Computed values

Co$_{2}$FeNb$_{2}$ in Immm by SevenNet-l3i5 (machine-learned potential) (remark: without LO-TO splitting) → ω$_{max}$(Γ) 339 cm⁻¹
FeMnGe$_{2}$ in P4/mmm, P4/mmm order with 67% unlike pairs by r2SCAN → magnetic moment per atom 0.87 Bohr magnetons per atom
SnSi$_{4}$C in P3m1, -3% biaxial strain in the (0001) plane by v2-sregTM → calculated band gap 0.00 eV
YLaSiN$_{2}$O$_{2}$ in P3m1 by r2SCAN → conduction-band effective mass 0.48 m0
Zr$_{3}$B$_{4}$ in Immm by PBEsol → formation energy -0.88 eV/atom
V$_{2}$SiN$_{2}$S$_{2}$ in P$\bar{6}$m2 by r2SCAN → calculated band gap 0.00 eV
alpha-CrSr$_{2}$O$_{4}$, spins up-up-down by BLYP → N(E) within ~0.4 eV of E$_{F}$ 0.442 states/eV per atom, spin polarization around the Fermi energy 23.02 %, highest spin moment of any atom 1.893 μ_B
wurtzite CdS in P63mc by PBEsol+D3(BJ) → hole eff. mass (directional harmonic avg.) 0.302 m0; vs experimental value: hole mass = 0.8 m_e (300 K)
CuHgBeS$_{3}$ in Imm2 by r2SCAN → average volume per atom 18.7 Å^3/atom
Sn$_{3}$Sr$_{4}$Si in Pmm2, +3% uniaxial strain along [001] by r2SCAN → average volume per atom 33.8 Å^3/atom
spinel cadmium gallium oxide in Fd$\bar{3}$m, at 4 GPa by OFR2 → average volume per atom 11.2 Å^3/atom
SbNO$_{2}$F$_{6}$ in Cmmm, at 4 GPa by r2SCAN+D3(BJ) (remark: doubtful: two programs disagree under rev-vdW-DF2) → average volume per atom 11.5 Å^3/atom